First-principles data

formula & case & functional & remark & log₁₀ k at 400 °C (barrier crossing, k in s⁻¹) & log₁₀ k at 600 °C (barrier crossing, k in s⁻¹) & log₁₀ k at 800 °C (barrier crossing, k in s⁻¹) & log₁₀ k at 1000 °C (barrier crossing, k in s⁻¹) \\
\hline
(001)-oriented Si with an otherwise H-saturated 2×1 surface reconstruction & reaction Ga(CH3)2* + H* → GaCH3* + CH4(g) (elimination from an adsorbed fragment; the group's CH3 leaves with the other site's H, and its Ga atom bonds to that site) at the two atoms of one dimer (Si-Ga(CH3)2 and Si-H), 2.36 nm² cell & transition-state theory on HSE06-D3(BJ)//r2SCAN+rVV10 with a ωB97M-V cluster correction & not checked against measurements & -4.3 & -0.4 & 2.1 & 3.7 \\